First-principles data

Crystal, Symmetry, System, Functional, Volume [Å³/atom]
Mg2LaAs2, P-3m1, -, PET-MAD-S 1.6 (machine-learned potential), 24.2
monoclinic MoTa2Ge2Si4, No. 5, at 9 GPa, PBEsol, 13.9
NbTi3P2, I4mm, -, MS-PBEl, 14.9
Zn3Al2S5Se, R3, +2% biaxial strain in the (0001) plane, HSE06, 22.1
rhombohedral Pb3CdTe4 (lead cadmium telluride), No. 166, -, PET-OMAD-S (machine-learned potential), 31.7
rhombohedral La-Ga compound La4Ga3, No. 148, -, HSE06, 28.3
monoclinic Hg3Zn4Te7 (mercury zinc telluride), No. 8, -, PBEsol, 30.5
monoclinic ordered Mg0.25Hg0.25Zn0.5Te0.25Se0.75, No. 8, +1.5% equibiaxial strain in (001), PBEsol, 26.5